Calculations on Hg1 S1 Se3 Zn3 (space group Cm) with EV93 yield a directional harmonic mean hole mass ⟨1/m_h*⟩⁻¹ of 0.305 m_0.